Simulation summary

reaction Ru(CH3C(O)CHC(CH2)O)(acac)2* → Ru(acac)2* + CH3C(O)CHC(CH2)O* on Ru(0001), acac: acetylacetonate by harmonic transition-state theory on r²SCAN+rVV10//rev-vdW-DF2 (remark: the same calculation in rev-vdW-DF2 missed its lab check on barriers; close to its periodic image, so may depend on the cell's size; the barrier may be too low, as DFT didn't follow the whole path) → 200 °C forward rate constant, log10(k/s⁻¹) 4.5, 300 °C forward rate constant, log10(k/s⁻¹) 6.1, 400 °C forward rate constant, log10(k/s⁻¹) 7.2, common logarithm of the rate constant of the back reaction in s⁻¹ per site, at 300 °C and unit coverages 3.2
α-quartz SiO2(0001) with 9.7 geminal silanols per nm², etch step (*O)Si(OH)3 + H3PO4(g) → *OH + Si(OH)3(OPO(OH)2)(g) (H3PO4 breaking the last Si-O back bond; once the site has reacted with 1 H2O), 1.44 nm² cell by r²SCAN+rVV10 (remark: charges from the smooth valence density) → q_Bader(reacting Si) at the TS 3.24 e, q_Bader(reacting H) at the TS 0.67 e
first transition state in the aqueous cleavage of the Si-Si bond of SiH(SiH3)2-SiH3 (a cluster model of silicon) by OH⁻ with N(CH3)4⁺, 3 further explicit waters, etchant at 1 mol/L, its parts already together, associative path; at this point: Si-O forms by B3LYP-D4/C-PCM → Si–Si distance to the leaving group 2.404 Å, imag. freq. (abs. value) 113 cm⁻¹, Si···O distance for the bond being formed 2.306 Å, ∠(incoming group···central atom–leaving group) 175 deg
reaction Mo((CH3)3CN)2(C2H5)Cl* → Mo((CH3)3CN)2Cl* + C2H5* on Mo(110) by r²SCAN+rVV10//rev-vdW-DF2 (remark: the same calculation in rev-vdW-DF2 missed its lab check; a bond is so stretched that an adsorbate may be little more than its pieces; an earlier saddle may be higher) → ETS − EIS, with the adsorbed reactant as initial state 0.18 eV
wurtzite-structure Zn₀.₆₇Mg₀.₃₃O with 8.33% cation-site occupancy by aluminum and 4.17% charge-compensating metal-site vacancies, cell and ions relaxed to zero stress, single Zn₂₆Mg₁₆Al₄O₄₈ SQS cell by GGA-PBEsol (remark: not checked against measurements) → unit-cell parameter a 3.236 Å, unit-cell edge c 5.106 Å
orthorhombic LuB₂C (space group Pbam, No. 55), after r2SCAN structural relaxation, unit cell with c < a < b by HSE → ballistic conductance per unit area across the (111) plane 0.454 ×10¹⁵ S/m²
Ga_In with added H near the a-HfO₂/a-In₂O₃ interface, distance from interface 1 into the amorphous In₂O₃: 3.1 Å by HISS (remark: one site in one model; a metastable level in HSE06; the glass itself may hold the carrier; the same calculation in HSE06 missed its lab check) → (+3/+2) charge transition level above the VBM of amorphous In₂O₃ 2.65 eV
a-In–Ga–Zn–O with cation ratio In:Ga:Zn = 2:2:1, O atom (bonded to 2 In and 1 Ga at 1.84 to 2.13 Å), quenched structure 7, no defects by r²SCAN with semicore states (remark: such values missed their lab check; a learned potential made the glass) → NQCC C_Q for ¹⁷O 5.99 MHz
tetragonal ZrO₂:Ce (P42/nmc, Ce at 12.5% of cations), in-plane lattice fixed to the polar phase's (111) plane at +2% biaxial strain, most stable orientation of this phase, one Zr₂₈Ce₄O₆₄ special quasirandom structure by GGA-PBEsol (remark: not checked against measurements; the tetragonal cell is distorted, and is tetragonal only on average) → calculated band-gap energy (counting any defect levels) 2.11 eV
bare Ge(100) p(2×2) surface with tilted dimers, N atom (in C9H24HfN3; bonded to 2 C and Hf, and to Ge of the surface; one of 2 alike) of the adsorbed product of the step Hf(NEtMe)4 → Hf(NEtMe)3* + NEtMe*, 0.78 nm⁻² coverage by HSE06 ΔSCF on r²SCAN+rVV10 geometries (remark: not checked against measurements; the product may have lower forms) → N 1s binding energy shift vs. N bound to 2 C and Hf in gaseous TEMAH 0.85 eV
reaction SiCl₂CH₂CHCH₂* → CH₂CHCH₂* + SiCl₂* on Ni-terminated δ-Ni₂Si(100) (axes b < a < c) by RPBE//rev-vdW-DF2 → ETS − EIS, with the adsorbed reactant as initial state 1.02 eV
reactant complex (RC) for NbCl₅ + (CH₃)₂NNH₂ → Nb(CH₃N(CH₃)NH)Cl₄ + HCl (protolysis, gas phase), singlet spin state by ωB97X-D3(BJ) → r(Nb–Cl) of the scissile bond 2.32 Å, Mayer bond order of the Nb–Cl bond broken in the reaction 1.11, r(H–N) of the scissile bond 1.02 Å, Mayer bond order of the H–N bond broken in the reaction 0.95, Nb-N bond distance (bond that forms during the reaction) 2.36 Å, MBO(Nb–N) for the bond formed during the reaction 0.41
hexagonal SiC (space group P6₃mc, No. 186), cleavage fracture on (0001) planes, 4H polytype, cleaved between atomic layers 1.89 Å apart, giving one Si-terminated and one C-terminated surface by PBEsol on rescaled r²SCAN geometries (remark: not checked against measurements; may depend on the slab's thickness) → relaxed work of separation W_sep in the 1×1 surface cell (both surfaces combined) 7.40 J/m2, rigid W_sep (both faces together, unrelaxed) 7.90 J/m2
single O₂ molecule in an interstitial position in amorphous 1:5 In-Zn oxide, at a site beside a void where it rests at charge 0 as a triplet O2 molecule, with O bonded to Zn at 2.27 Å, and O bonded to Zn at 2.34 Å, Zn at 2.50 Å, Fermi level at the conduction band minimum, against O2 gas by DD-PBE0 (remark: a learned potential made the glass; not checked against measurements, and a related check on crystals missed; without dispersion; one site in one model) → E^f (q = 0) 1.62 eV, E^f (q = -1) 0.02 eV, E^f (q = -2) -0.54 eV
tBuCOOH adsorbed on β-Si3N4(0001) with 6.0 NH2 and 6.0 NH per nm², molecularly adsorbed at 0.67 per nm² by ωB97M-V//r²SCAN+rVV10 (remark: not checked against measurements) → adsorption energy (negative if bound) -0.81 eV
the reaction CH2N(CH2)CHC(CH2)O* → CH2NCHC(CH2)O* + CH2* on Cu(111) by harmonic transition-state theory on rev-vdW-DF2 (remark: this method missed its lab check on barriers) → 200 °C forward rate constant, log10(k/s⁻¹) -0.5, 300 °C forward rate constant, log10(k/s⁻¹) 2.1, 400 °C forward rate constant, log10(k/s⁻¹) 3.9, common logarithm of the rate constant of the back reaction in s⁻¹ per site, at 300 °C and unit coverages 5.4
unsupported 5-cation-layer (111) slab cleaved from ferroelectric o-Hf₀.₅Zr₀.₅O₂ (Pca21), polar axis c, Hf and Zr in alternate planes, in-plane lattice relaxed, with areas as cut, with 1 × (OH⁻ added on the positive face and H⁺ added on the negative face) per 45 Å² cell by r²SCAN+rVV10 (remark: not checked against measurements) → ⟨dM–O⟩ for μ_3-O at the positive polar surface 2.17 Å, ⟨q_Bader⟩ of O_3c at the positive polar surface -1.32 e, ⟨dM–O⟩ for μ_4-O at the positive polar surface 2.17 Å, ⟨q_Bader⟩ of O_4c at the positive polar surface -1.34 e, mean bond length ⟨d⟩ between OH and its 2 cation neighbours on the face with positive bound charge 2.22 Å, mean Bader charge on OH bonded to 2 cations at the positive polar face -0.69 e
the reaction SiCl* + H* → HCl* + Si* on Si-terminated ZrSi2(021) (axes c < a < b) by harmonic transition-state theory on r²SCAN+rVV10//rev-vdW-DF2 (remark: the same calculation in rev-vdW-DF2 missed its lab check on barriers) → log10 of the forward reaction rate per site in s⁻¹ at unit coverages and 200 °C -8.2, log10 of the forward reaction rate per site in s⁻¹ at unit coverages and 300 °C -4.5, log10 of the forward reaction rate per site in s⁻¹ at unit coverages and 400 °C -1.9, common logarithm of the rate constant of the back reaction in s⁻¹ per site, at 300 °C and unit coverages 10.4
HexSH adsorbed on diamond(100)-(2×1), with one H on each dimer atom, molecularly adsorbed at 0.99 per nm² by r²SCAN+rVV10 → deformation energy of the substrate 0.00 eV, molecular deformation energy on adsorption 0.01 eV, adsorbate-slab interaction energy, excluding deformation energies -0.57 eV, non-local van der Waals contribution to the adsorption energy -0.47 eV
Σ3 (112)[1-10] symmetric tilt grain boundary in bcc Fe by r²SCAN (remark: not checked against measurements; r2SCAN probably overstates its magnetism) → work of separation relative to the crystal's relaxed free surfaces 4.91 J/m2
a-In–Ga–Zn–O with cation ratio In:Ga:Zn = 2:3:1, Ga atom (bonded to 5 O; 2.51 Å from the defect) at an O vacancy holding two H (charge +2; as one H on metal and a hydroxyl; the missing O was bonded to 1 In and 2 Ga; nearest metals Ga at 2.0 Å, In at 2.0 Å, Ga at 2.5 Å, Zn at 3.5 Å and Ga at 3.5 Å) by r²SCAN (remark: not checked against measurements; a learned potential made the glass; without the cell's charged background, about 0.2 eV higher per unit of positive charge; with the core hole its sign may differ) → initial-state Ga 1s binding energy relative to the average for gallium in the defect-free film -0.10 eV, initial-state Ga 1s core-level shift (CLS) from the same atom's binding energy in the pristine structure 0.41 eV
Si(100)-(2×1), with one OH and one H on each dimer, and every OH on the same side of the row, aniline adsorbed, 1.18 nm² cell by HSE06-D3(BJ)//r²SCAN+rVV10 (remark: not checked against measurements) → energy of molecular adsorption, with negative values meaning bound -0.84 eV
substitutional Re on the Mo site with an adjacent H adatom in freestanding single-layer 2H-MoS₂ by HSE (remark: not checked against measurements) → binding energy Eb (neutral defects, energy released on pairing) 0.86 eV
NH adsorbed on Si-terminated C54-TiSi2(111) by rev-vdW-DF2 (remark: this method missed its lab check) → E_form using NH₃ gas and H₂ gas as references -0.49 eV
reaction Si(SiH₃)₂(OH)-SiH₃ + OH⁻ (Si-Si cleavage, aqueous, Si cluster model), 1 further explicit water, etchant at 1 mol/L, associative path by ωB97M-V/C-PCM//B3LYP-D4 (remark: this method missed its lab check; with so few waters the separated reactants lie too high, so the etchant seems too reactive) → Gibbs free energy change from the separated reactants to the product complex at 25 °C -121.2 kJ/mol
orthorhombic Lu-Ni-Sn compound Lu₆Ni₂Sn (space group Immm, No. 71), relaxed using the r2SCAN functional, a the shortest axis and c the longest by LAK + Boltzmann transport with a constant mean free path (remark: the same calculation in r2SCAN missed its lab check) → 295 K Hall concentration (unsigned, from the mean Hall coefficient) 1.52 ×10²² cm⁻³, μ_Hall/ℓ (T = 295 K, MFP ℓ in nm) 0.853 cm² V⁻¹ s⁻¹
a-Al₂O₃ with a surface OH coverage of 7.2 per nm², reaction O-H* + Mo(NtBu)2(NMe2)2 → O-Mo(NtBu)2(NMe2)* + HNMe2 (Mo(NtBu)2(NMe2)2 = bis(tert-butylimido)bis(dimethylamido)molybdenum) at a full inhibitor layer of aniline (bound by aniline + OH* → C6H6N* + H2O; 4.5 per nm²), less one molecule per cell,, surface cell area 1.11 nm², p = 10 Pa by transition-state theory on HSE06-D3(BJ)//r²SCAN+rVV10 (remark: not checked against measurements; crowded by its periodic images; from a constrained structure, not a true saddle; one patch of a glass that a learned potential made; the final products' energy is unknown; the slab has a lower form; with estimated vibrations) → log10(r_net / s⁻¹) per site at 150 °C, competing reactions neglected -74.1, log10(r_net / s⁻¹) per site at 250 °C, competing reactions neglected -61.0, log10(r_net / s⁻¹) per site at 350 °C, competing reactions neglected -52.1
formation of Si(SiH₃)₃(OP(O)(OH)₂) and HCl from H₃PO₄ and SiCl(SiH₃)₃ in water, un-ionized molecules at 1 M in pure water, without explicit solvation by DLPNO-CCSD(T)/CBS//B3LYP-D4 plus ωB97M-V/SMD solvation (remark: checked against only a few measurements) → ΔG at 25 °C 22.7 kJ/mol
gaseous RuCpMe(CO)2⁺, doublet, cation of: dicarbonyl(cyclopentadienyl)(methyl)ruthenium by ωB97X-D3(BJ) → Hirshfeld spin on the Me ligand 0.04, Hirshfeld spin population per carbonyl ligand 0.08
cubic Al (space group Fm3̄m, No. 225), cleavage fracture on a (111) plane decorated with Ca_Al substitutional defects, calcium sheet concentration 3.63/nm², equivalent to 1 in every 4 primitive planar cells, neutral supercell, split at an interlayer distance of 2.30 Å by r²SCAN+rVV10 on r²SCAN geometries (remark: the same calculation in r2SCAN missed its lab check) → change in relaxed cleavage energy per calcium atom (energy of segregation from the crystal to the cleaved surface, negative means embrittlement) -1.27 eV, relative change in relaxed W_sep vs. the pure crystal -33.4 %
glassy Al₃O₃N, one H2 molecule, most stable site in a single supercell, center 2.21 Å from the nearest unperturbed host atom, shortest guest–host distance d(H–O) = 2.04 Å by r²SCAN+rVV10 (remark: not checked against measurements; a learned potential made the glass; for the intact gas, which may also react with the glass) → energy of solution from the gas phase (negative if energetically favourable) 0.59 eV, change in zero-point energy on dissolution 0.20 eV
a-HfO₂ with a surface OH coverage of 6.7 per nm², reaction [I]* + HfCp(NMe2)3 → NMe2* + [I]Hf(C5H5)(NMe2)2 (HfCp(NMe2)3 = (cyclopentadienyl)tris(dimethylamido)hafnium) at a full inhibitor layer of iodoethane (bound by EtI → C2H5* + I*; 1.7 per nm²), less one molecule per cell,, surface cell area 1.19 nm², p = 10 Pa by transition-state theory on r²SCAN+rVV10 (remark: not checked against measurements; one patch of a glass that a learned potential made; with estimated vibrations) → base-10 logarithm of the Arrhenius A factor for reaction from the adsorbed precursor state in s⁻¹ at 250 °C 11.8, log10 of the first-order rate constant for reaction of the adsorbed species, in s⁻¹, at 250 °C -4.0